Crystal & Case & Theory & Remark & C–H bond length [Å] & C–Ga bond length [Å] & Perpendicular height above the outermost heavy atom of the adsorbate-free substrate [Å] \\
\hline
α-cristobalite SiO2(101) with 4.9 single silanols per nm² & C atom (in C2H6GaO3; bonded to 3 H and Ga) of the adsorbed product of the step O-GaMe2* + O3 → O-GaMe(CH2-OOOH)* (earlier: GaMe3 binds at O-H and loses Me as CH4), coverage 0.61 per nm² & r2SCAN+rVV10 & the product may have lower forms & 1.09 & 1.94 & 1.7 \\